Calculated properties

Ac2MnO2Se2 [P-4m2] | r²SCAN | electron density of states mass 0.88 m_e | effective density of conduction states at 300 K 2.1e+19 per cm³ | distance to the next conduction band of its spin 0.24 eV | hole mass 2.6 m_e | hole density of states mass 7.2 m_e | effective density of valence states at 300 K 4.8e+20 per cm³
RbScHBP2O9 [P-1, no. 2] | r²SCAN | electron density of states mass 18 m_e | effective density of conduction states at 300 K 1.8e+21 per cm³ | distance to the next conduction band 0.03 eV | hole mass 8.2 m_e | hole density of states mass 7.4 m_e | effective density of valence states at 300 K 5e+20 per cm³
EuPdF6 [R-3, no. 148] | r²SCAN | electron density of states mass 12 m_e | effective density of conduction states at 300 K 1e+21 per cm³ | distance to the next conduction band of its spin 0.31 eV | distance to the conduction bottom of the other spin 0.95 eV | hole mass 6.3 m_e | hole density of states mass 6.3 m_e
Cs2RbGaF6 [Fm-3m, no. 225] | r²SCAN | electron density of states mass 0.46 m_e | effective density of conduction states at 300 K 7.8e+18 per cm³ | distance to the next conduction band 1.42 eV | hole mass 27 m_e | hole density of states mass 44 m_e | effective density of valence states at 300 K 7.4e+21 per cm³
Ca3SbP [C2/m, no. 12] | r2SCAN+rVV10 | electron density of states mass 0.55 m_e | effective density of conduction states at 300 K 1e+19 per cm³ | distance to the next conduction band 0.78 eV | hole mass 0.96 m_e | hole density of states mass 2.1 m_e | effective density of valence states at 300 K 7.6e+19 per cm³
AgCu2InF8 [I-4] | r²SCAN | electron density of states mass 11 m_e | effective density of conduction states at 300 K 9.5e+20 per cm³ | distance to the next conduction band of its spin 0.07 eV | distance to the conduction bottom of the other spin 1.43 eV | hole mass 10 m_e | hole density of states mass 12 m_e
C10H12I2N2 [P-1, no. 2] | r2SCAN+rVV10 | electron density of states mass 7.0 m_e | effective density of conduction states at 300 K 4.6e+20 per cm³ | distance to the next conduction band 0.26 eV | hole mass 5.7 m_e | hole density of states mass 10 m_e | effective density of valence states at 300 K 8.2e+20 per cm³
Ba3Sc2UO9 [P-3m1, no. 164] | r²SCAN | electron density of states mass 32 m_e | effective density of conduction states at 300 K 4.5e+21 per cm³ | distance to the next conduction band 0.77 eV | hole mass 1.7 m_e | hole density of states mass 5.3 m_e | effective density of valence states at 300 K 3.1e+20 per cm³
VIrGe [F-43m, no. 216] | r²SCAN | electron density of states mass 0.99 m_e | effective density of conduction states at 300 K 2.5e+19 per cm³ | distance to the next conduction band 1.06 eV | hole mass 0.91 m_e | hole density of states mass 3.8 m_e | effective density of valence states at 300 K 1.8e+20 per cm³
Cs2CuF4 [I4/mmm, no. 139] | r²SCAN | electron density of states mass 11 m_e | effective density of conduction states at 300 K 9e+20 per cm³ | distance to the next conduction band of its spin 1.97 eV | distance to the conduction bottom of the other spin 1.92 eV | hole mass 28 m_e | hole density of states mass 14 m_e
PbBiF5 [P1, no. 1] | r²SCAN | electron density of states mass 1.8 m_e | effective density of conduction states at 300 K 5.8e+19 per cm³ | distance to the next conduction band 0.34 eV | hole mass 4.4 m_e | hole density of states mass 7.2 m_e | effective density of valence states at 300 K 4.8e+20 per cm³
NaSmMgCl6 [P-31c] | r2SCAN+rVV10 | electron density of states mass 6.1 m_e | effective density of conduction states at 300 K 3.7e+20 per cm³ | distance to the next conduction band 0.00 eV | hole mass 2.6 m_e | hole density of states mass 4.7 m_e | effective density of valence states at 300 K 2.6e+20 per cm³
TlNi2SbO6 [R3, no. 146] | r2SCAN+U | electron density of states mass 0.26 m_e | effective density of conduction states at 300 K 3.3e+18 per cm³ | distance to the next conduction band of its spin 3.08 eV | distance to the conduction bottom of the other spin 0.00 eV | hole mass 7.2 m_e | hole density of states mass 13 m_e
NaB6C6N12H30I [R-3, no. 148] | r2SCAN+rVV10 | electron density of states mass 1.6 m_e | effective density of conduction states at 300 K 4.9e+19 per cm³ | distance to the next conduction band 0.34 eV | hole mass 31 m_e | hole density of states mass 13 m_e | effective density of valence states at 300 K 1.2e+21 per cm³
CuTaO3 [Pnma, no. 62] | r²SCAN | electron density of states mass 2.5 m_e | effective density of conduction states at 300 K 9.7e+19 per cm³ | distance to the next conduction band 0.00 eV | hole mass 7.2 m_e | hole density of states mass 11 m_e | effective density of valence states at 300 K 8.9e+20 per cm³
Sr2LaCu2GaO7 [Ima2, no. 46] | r²SCAN | electron density of states mass 1.9 m_e | effective density of conduction states at 300 K 6.4e+19 per cm³ | distance to the next conduction band of its spin 0.01 eV | hole mass 0.63 m_e | hole density of states mass 2.2 m_e | effective density of valence states at 300 K 8.2e+19 per cm³
RbKSe5 [Cm, no. 8] | r2SCAN+rVV10 | electron density of states mass 1.5 m_e | effective density of conduction states at 300 K 4.4e+19 per cm³ | distance to the next conduction band 0.54 eV | hole mass 0.49 m_e | hole density of states mass 0.59 m_e | effective density of valence states at 300 K 1.1e+19 per cm³
Mg2PuIrO8 [Cmmm, no. 65] | r²SCAN | electron density of states mass 7.8 m_e | effective density of conduction states at 300 K 5.5e+20 per cm³ | distance to the next conduction band of its spin 0.20 eV | hole mass 2.8 m_e | hole density of states mass 3.4 m_e | effective density of valence states at 300 K 1.6e+20 per cm³
V3O5F [Pm] | r2SCAN+U | electron density of states mass 2.6 m_e | effective density of conduction states at 300 K 1.1e+20 per cm³ | distance to the next conduction band of its spin 0.04 eV | distance to the conduction bottom of the other spin 1.02 eV | hole mass 3.3 m_e | hole density of states mass 3.6 m_e
Rb2CoBr4 [Pnma, no. 62] | r2SCAN+U+rVV10 | electron density of states mass 11 m_e | effective density of conduction states at 300 K 8.7e+20 per cm³ | distance to the next conduction band of its spin 0.00 eV | hole mass 5.3 m_e | hole density of states mass 6.4 m_e | effective density of valence states at 300 K 4.1e+20 per cm³
BaPbCr2O8 [C2/m] | r²SCAN | electron density of states mass 2.6 m_e | effective density of conduction states at 300 K 1e+20 per cm³ | distance to the next conduction band 0.19 eV | hole mass 6.4 m_e | hole density of states mass 8.8 m_e | effective density of valence states at 300 K 6.5e+20 per cm³
Cs2HfBr4Cl2 [C2/m] | r2SCAN+rVV10 | electron density of states mass 4.0 m_e | effective density of conduction states at 300 K 2e+20 per cm³ | distance to the next conduction band 0.10 eV | hole mass 2.5 m_e | hole density of states mass 5.9 m_e | effective density of valence states at 300 K 3.6e+20 per cm³
NbSeBr3 [P2/c, no. 13] | r2SCAN+rVV10 | electron density of states mass 2.1 m_e | effective density of conduction states at 300 K 7.6e+19 per cm³ | distance to the next conduction band 0.25 eV | hole mass 2.3 m_e | hole density of states mass 2.3 m_e | effective density of valence states at 300 K 8.5e+19 per cm³
Rb2ReO4 [C2/m, no. 12] | r²SCAN | electron density of states mass 5.9 m_e | effective density of conduction states at 300 K 3.6e+20 per cm³ | distance to the next conduction band of its spin 0.01 eV | hole mass 7.8 m_e | hole density of states mass 7.1 m_e | effective density of valence states at 300 K 4.8e+20 per cm³